DFT results

amorphous InGaZnO4 (cooled at 3 K/ps), O atom (neighbours Ga at 1.84 Å (which has 4 O), In at 2.04 Å (4 O), Zn at 2.05 Å (4 O); 2.81 Å from the defect) at an O vacancy (charge +1; the missing O was bonded to 3 In; nearest metals In at 2.1 Å, In at 2.2 Å, In at 2.3 Å, Zn at 2.9 Å and Ga at 3.4 Å); r2SCAN meta-GGA (remark: not checked against measurements; a learned potential made the glass; this form is never the stable one in HSE06); ¹⁷O isotropic hyperfine coupling constant -52.4 MHz; principal ¹⁷O HFCC (smallest in magnitude) -43.2 MHz; intermediate-magnitude principal component of the oxygen-17 hyperfine interaction -43.6 MHz; ¹⁷O hyperfine principal value (largest in magnitude) -70.2 MHz
CH3NHCH2 adsorbed on Ni-terminated δ-Ni2Si(100) (axes b < a < c); optB88-vdW//rev-vdW-DF2 (remark: the same calculation in rev-vdW-DF2 missed its lab check); formation energy referenced to gas-phase CH4, NH3 and H2 1.16 eV